compound, system, method, remark, work function of the uncoated surface [eV]
bare Al(111), "ordered monolayer of the phosphonic acid C6H6F9O3P (R-PO(OH)2 → RPO3H* + ½ H2, R = 1H,1H,2H,2H-perfluorohexyl), 2.9 molecules per nm², 1 per cell", rev-vdW-DF2, not checked against measurements, 4.22